Calculated properties

Formula, Space group, Case, Functional, Remark, Formation energy [eV per atom]
Al₇P₄Sb₃, R3m, -, rSCAN, doubtful: it includes the strain energy of another functional's geometry, -0.46
PdCuSn, P4/nmm, -, SOGGA, -, -0.30
TaNiGa₂, P4/mmm, -, TM, -, -0.34
Ta₂CoAg, Pmm2, -, optB88-vdW, doubtful: it includes the strain energy of another functional's geometry, 0.26
Ni₆Ag₂SnPb₁₁, Pm, -, MACE-MPA-0 (machine-learned potential), -, 0.08
CdIn₂GeBi₄, I-42m, -, r²SCAN, -, 0.03
Y₃Au, Cmcm, -, r²SCAN, -, -0.50
Cu4PtAl5, P4/mmm, -, AM05, -, -0.34
ordered Ba₀.₅Sr₀.₅LaNO, R3m, "ordered, space group R3m, 30% unlike pairs", BEEF-vdW, doubtful: it includes the strain energy of another functional's geometry, -1.96
Sc3TlC, Pm-3m, -, optB88-vdW, -, -0.71
Sr₈NbRuO₁₂, R-3, -, r²SCAN, -, -2.87
H₅PCl₂, Imm2, -, rev-vdW-DF2, -, -0.32
BaIn₂, P6/mmm, -, GAM, doubtful: it relaxed to a cell whose proportions differ from the given one's by over 8%, -0.17
GaAlBP₃, Imm2, -, GGA-PBEsol, -, -0.27
Sr₄Pd₃Sn, Pmm2, -, r²SCAN, -, -0.62
Ni₂AuSn, Amm2, -, GGA-PBEsol, -, -0.08
Ti₃FeTe₆, R-3, -, r2SCAN+rVV10, -, -0.63
K₂BiRuO₆, Fm-3m, -, r²SCAN, -, -1.27
ZrCrSb, Pnma, -, mBEEF, doubtful: it includes the strain energy of another functional's geometry, -0.47
Pb3HgS2Se2, R3m, -, PET-MAD-S 1.6 (machine-learned potential), -, -0.54
Ta3SiC, Cmcm, -, r²SCAN, doubtful: it includes the strain energy of another functional's geometry, -0.69
Ta₄InSnC₂, P-6m2, -, HSE, -, -0.47
Co₂NbGe₂, I4/mmm, -, r²SCAN, -, -0.09
AlBr₂I, C2/m, -, r2SCAN+D3(BJ), -, -1.30
Pt₆Se, R-3m, -, SevenNet-0 (machine-learned potential), -, 0.15
HfTaV2Ge2, P4mm, -, DFT-LDA, -, -0.55
ordered Sr₀.₅Ca₀.₅CuAl₃, Amm2, -, PET-OMat-S (machine-learned potential), -, -0.29
Ba₂Ag₃Se₂Te₂, I4/mmm, -, GGA-PBEsol, -, -0.71
Ba₂RuFeO₆, Fm-3m, -, r2SCAN+rVV10, doubtful: it includes the strain energy of another functional's geometry, -2.29
C₃Se₈, P-1, -, DFT-LDA, doubtful: it includes the strain energy of another functional's geometry, 0.48
InSbH6, Fm-3m, -, PET-MAD-S 1.6 (machine-learned potential), -, 0.42
In₃CdBi, P2₁/m, -, SevenNet-l3i5 (machine-learned potential), doubtful: it relaxed to a cell whose proportions differ from the given one's by over 8%, 0.01